Hf2Cd (I4/mmm)
functional: DFT-r2SCAN
unscreened plasma energy of the conduction electrons: 3.67 eV
minimum unscreened plasma energy over polarizations: 3.42 eV
lowest plasmon excitation energy: 13.53 eV
Q_LSP (−ε′/ε″) at 633 nm: 0.02
solar absorptivity of the opaque material: 43 %
T_lum (film thickness 10 nm): 24 %

Ba2Ge3 (Imm2)
functional: DFT-r2SCAN
real part of the dielectric function at 633 nm: 7.1
imaginary part of the relative permittivity at 633 nm: 8.3

Ca2CuZn5 (Cmcm)
functional: DFT-r2SCAN
R(450 nm): 71 %
R(550 nm): 74 %
R(633 nm): 77 %
R(650 nm): 77 %

CuRhSe2 (R-3m)
functional: DFT-r2SCAN
single-crystal elastic constant C11: 120 GPa
single-crystal elastic constant C12: 48.7 GPa
single-crystal elastic constant C13: 70.2 GPa
single-crystal elastic constant C33: 248 GPa
single-crystal elastic constant C44: 7.2 GPa
single-crystal elastic constant C14: -0.2 GPa

Pd2Pt3Zn4 (P-3m1)
functional: DFT-r2SCAN
Drude plasma frequency: 5.42 eV
rms band velocity at the Fermi level: 8.06 ×10⁵ m/s
ρλ: 14.0 ×10⁻¹⁶ Ω m²
ħω_p,min: 4.58 eV
maximum plasma frequency: 5.80 eV
ρλ along the most favorable axis: 12.5 ×10⁻¹⁶ Ω m²

CoB2O4 (C2/c)
functional: r2SCAN+U
separation of the two highest valence bands in the VBM spin channel: 0.22 eV

LaY2InN (P4/mmm)
functional: DFT-r2SCAN
real part of the dielectric function at 633 nm: 0.16
imaginary part of the relative permittivity at 633 nm: 17

YSiO2N (Cmcm)
functional: DFT-r2SCAN
modulus of rigidity: 74.3 GPa
elastic modulus (E): 189 GPa
Poisson coefficient: 0.27
volumetric mass density: 4.18 g/cm^3
K: 130 GPa
A_U: 0.70